## bare Ru(0001), tetrakis(dimethylamido)titanium adsorbed on a full inhibitor layer of acetylacetone (enol) (bound by Hacac → C5H7O2* + ½ H2; 2.5 per nm²), 1.57 nm² cell
optB88-vdW//r2SCAN+rVV10 results
remark: not checked against measurements
molecular E_ads, negative for exothermic adsorption: -1.12 eV

## gas-phase ligand-exchange reaction NbCl₅ + AlH(CH₃)₂ → NbHCl₄ + Al(CH₃)₂Cl
transition-state theory with Eckart tunneling on CCSD(T)//ωB97X-D3(BJ) results
remark: not checked against measurements; in ωB97M-V at 300 °C it's limited by collisions, so only an upper bound; overstated, as the saddle lies below the reactants; its basis overbinds saddles with such heavy atoms, so the barrier is probably too low
log10 of the bimolecular rate constant in cm³/(molecule·s) at 100 °C (high-pressure limit): -9.5
log10 of the bimolecular rate constant in cm³/(molecule·s) at 200 °C (high-pressure limit): -9.4
log10 of the bimolecular rate constant in cm³/(molecule·s) at 300 °C (high-pressure limit): -9.4
log10 of the bimolecular rate constant in cm³/(molecule·s) at 400 °C (high-pressure limit): -9.4